DFT results

1. Fe1 Ni5 (space group C2/m): DFT (r2SCAN) elastic constant C46 -41.0 GPa
2. ordered Ga0.3Al0.7 (space group C2/m): DFT (r2SCAN) elastic constant C11 112 GPa, elastic constant C12 67.0 GPa, elastic constant C13 68.7 GPa, elastic constant C22 99.5 GPa, elastic constant C23 73.4 GPa, elastic constant C33 106 GPa
3. Bi1 In1 Li2 Se4 (space group P2/m): DFT (r2SCAN) average Bader volume per Li atom 4.1 Å³, average Bader volume per Bi atom 22.5 Å³, average Bader volume per In atom 17.0 Å³, average Bader volume per Se atom 34.1 Å³
4. H4 In1 Rb1 (space group I4_1/a): r2SCAN shifted to the HSE06 gap zero-frequency electronic refractive index 1.68, electronic contribution to the dielectric constant 2.82, refractive index at 589 nm 1.72, static electronic birefringence 0.010, birefringence Δn at 589 nm 0.012, reciprocal dispersive power 27
5. Co3 Mn3 O16 Sn2 (space group Cm): r2SCAN+U shear modulus 73.1 GPa, E-modulus 188 GPa, Poisson's ratio ν 0.29, crystal density 5.38 g cm⁻³, bulk modulus 146 GPa, A_U 0.25
6. Ba1 Se2 (space group Cm): r2SCAN+rVV10 formation energy from the elements -1.5 eV per atom
7. PdZrF6 (space group R-3): DFT (r2SCAN) Pugh's ductility index (B/G) 0.73, longitudinal sound velocity v_L 2.81 km s⁻¹, v_t 1.96 km s⁻¹, v_m 2.13 km s⁻¹, Debye characteristic temperature 254 K, lower limit of lattice thermal conductivity 0.60 W m⁻¹ K⁻¹
8. Ga1 La3 Zn2 (space group P4/mmm): DFT (r2SCAN) calculated E_g 0.0 eV
9. Cd1 Cl8 Ir1 Na2 (space group P2/m): r2SCAN+rVV10 energy separation to the next valence band of the same spin 0.00 eV
10. Al2AmCmO6 (space group Imm2): DFT (r2SCAN) Cm 6d orbital occupancy per atom 1.2, occupied Cm 6d band center relative to the VBM -4.65 eV, Cm 5f orbital occupancy per atom 7.1, occupied Cm 5f band center relative to the VBM -2.34 eV, number of 2p electrons per oxygen atom in filled states 5.0, occupied O 2p band center relative to the valence band maximum -4.23 eV
11. F5 O7 V4 (space group P1): r2SCAN+U electron m* at 22° relative to [01−1] 1.7 m₀, m_e* at 17° from the (100) plane normal 6.7 m₀, electron m* at 18° relative to [011] 38 m₀
12. Al5 Ru6 Sc1 (space group Immm): DFT (r2SCAN) 450 nm reflectance 38 %, 550 nm reflectance 30 %, 633 nm reflectance 48 %, 650 nm reflectance 55 %